First-principles data

NaMnVO$_{5}$ (Pmn2$_{1}$, orthorhombic) | PBE+U | magnetic moment: 0.38 μB/atom
MnFeCo$_{2}$ (P2/m, monoclinic) | DFT (PBE) | magnetic moment: 2.16 μB/atom